Simulation summary

formula & space group & system & theory & frequency at 50% cumulative lattice thermal conductivity for 100 nm grains [cm⁻¹] & frequency at 90% cumulative lattice thermal conductivity for 100 nm grains [cm⁻¹] \\
\hline
β-AlH3 & - & at 300 kelvin & r2SCAN & 132 & 247 \\
monoclinic La2CaB10O19 & #5 & at 300 kelvin & r2SCAN & 78 & 349 \\
half-Heusler PdScSb & - & at 600 kelvin & r2SCAN & 76 & 139 \\
CaZn2WN4 & Pmn21 & at 600 K & r2SCAN & 65 & 153 \\